First-principles data

When Zn2HfO4 [Pbam] is calculated with r²SCAN, the ΔEf is -2.5 eV per atom.